First-principles data

According to CHGNet 0.3.0 (machine-learned potential), Ti6AlSb [P-6m2] (at 7.5 GPa) has a volume of 16.4 Å³/atom.
According to DFT-HSE06, Hg2MgSeTe2 [I-4m2] has a calculated smallest direct gap of 0.742 eV.